Computed values

1. scandium indium aluminum nitride (ScIn3AlN5) (space group Imm2): PET-OMAD-S (machine-learned potential) volume 14.1 Å³/atom
2. Ag2GeSTe2 (space group Cm), Hg_Ag defect, substituted fraction x = 1/12: MACE-MPA-0 (machine-learned potential) substitution energy -0.15 eV
3. cesium rubidium silver telluride (CsRbAg6Te4) (space group C2/m): hybrid DFT (HSE06) mean distance from Te to its 3 nearest neighbours 2.671 Å
4. Rh-Zn compound Rh5Zn (space group P4/mmm): DFT (r2SCAN) volume 13.6 Å³/atom
5. CoTeBr (space group C2/m), sheet, 2 layers: DFT (r2SCAN) computed band gap 0.95 eV
6. HfS2Se2Sn (space group C2): hybrid DFT (HSE06) computed widest gap near the Fermi level 0.723 eV, computed gap between filled and empty levels 0.723 eV
7. Ta-V-Pt compound TaVPt6 (space group P4/mmm), Hf_V defect, substituted fraction x = 1/4: DFT (r2SCAN) net spin moment of the cell 7.313 μB, largest spin moment on one atom 2.211 μB
8. 211 MAX phase AlCTa2: r²SCAN+SOC density of states within about 0.4 eV of the Fermi level 0.304 states/eV per atom
9. CdHRb2Sb (space group P2_1/m): vdW-DF2 (remark: doubtful: it includes the strain energy of another functional's geometry) energy of formation -0.38 eV/atom
10. Bi2Pb2Po2S3 (space group P-3m1), Pb_S^{0} defect (next to 3 Bi and 3 Pb), supercell size: 36 atoms: hybrid DFT (HSE06) (remark: doubtful) computed gap between filled and empty levels 0.058 eV
11. vanadium selenide (V2Se) (space group P4/nmm): PBEsol+DMFT largest lasting moment of a d shell in the paramagnet 0.279 μB, largest instantaneous moment of a d shell 1.922 μB
12. B4S4Se3Te (space group P1): PET-MAD-S 1.6+D3(BJ) (machine-learned potential) (remark: doubtful: the cell and its end members may not have kept one structure) energy of mixing from BSeS and BTeS in the P-1 structure 3.879 meV/atom